Calculated properties

When Cu3Au-type Ag3Au is calculated with EAM (force field), the lowest optical phonon at the zone centre (negative if imaginary) is 98.61 cm⁻¹.
When spinel magnesium thiochromite is calculated with DFT-r2SCAN, the lowest optical phonon at the zone centre (negative if imaginary) is 130.2 cm⁻¹.
We ran PET-MAD-S 1.6 (machine-learned potential) on Sn5Ge2Si3 (space group R3m) and found that its lowest optical phonon at the zone centre (negative if imaginary) is 30.88 cm⁻¹.
When CdHg2SeTe2 (space group P3m1) (sheared by +5.4% between the [1-100] and [11-20] axes) is calculated with Stillinger-Weber (force field), the lowest optical phonon at the zone centre (negative if imaginary) is 33.76 cm⁻¹.
We ran MACE-MPA-0 (machine-learned potential) on titanium phosphide (space group P63/mmc) and found that its lowest optical phonon at the zone centre (negative if imaginary) is 126.7 cm⁻¹.
We ran DFT-PBE on L10 PtZn (under 3 GPa) and found that its lowest optical phonon at the zone centre (negative if imaginary) is 154.5 cm⁻¹.
We ran PET-OMat-S (machine-learned potential) on a freestanding sheet of AgBiCl4 and found that its lowest optical phonon at the zone centre (negative if imaginary) is 21.13 cm⁻¹.
When InAuSb2 (space group P3m1) is calculated with MACE-MPA-0 (machine-learned potential), the lowest optical phonon at the zone centre (negative if imaginary) is 12.51 cm⁻¹.
When PbSnSeTe (space group R3m) (-3.6% biaxial strain in the (0001) plane, other dimensions held) is calculated with PET-OMat-S (machine-learned potential), the lowest optical phonon at the zone centre (negative if imaginary) is 50.60 cm⁻¹.
When hexagonal tungsten disilicide (+1% (11-20) biaxial strain) is calculated with DFT-PBEsol, the lowest optical phonon at the zone centre (negative if imaginary) is 149.6 cm⁻¹.
When PbSnSSe (space group P4/mmm) (+2% [110] uniaxial strain, lateral dimensions fixed) is calculated with PET-OMat-S (machine-learned potential), the lowest optical phonon at the zone centre (negative if imaginary) is -115.6 cm⁻¹.
When Cr3Ge (space group Pm-3n) (at the lattice parameters of Cr3Si) is calculated with DFT-PBEsol, the lowest optical phonon at the zone centre (negative if imaginary) is 171.7 cm⁻¹.
When B32 LiCd is calculated with PBEsol+D3(BJ), the lowest optical phonon at the zone centre (negative if imaginary) is 135.9 cm⁻¹.
We ran Tersoff (force field) on wurtzite zinc oxide (space group P63mc) (+2% [1-100] uniaxial strain, lateral dimensions fixed) and found that its lowest optical phonon at the zone centre (negative if imaginary) is 136.7 cm⁻¹.
We ran MACE-MPA-0 (machine-learned potential) on GaSbP2 (space group P-4m2) (under 1.5 GPa) and found that its lowest optical phonon at the zone centre (negative if imaginary) is 40.40 cm⁻¹.
When Zn4TeSe2S (space group P-42m) is calculated with PET-OMat-S+D3(BJ) (machine-learned potential), the lowest optical phonon at the zone centre (negative if imaginary) is 60.82 cm⁻¹.